## Al4 Nb1 Rh1 Ti2 (space group Pmmm)
SevenNet-0 (machine-learned potential) results
lowest optical phonon at the zone centre (negative if imaginary): 59.99 cm⁻¹

## BaCaAuSb (space group F-43m)
SevenNet-l3i5 (machine-learned potential) results
lowest optical phonon at the zone centre (negative if imaginary): 39.46 cm⁻¹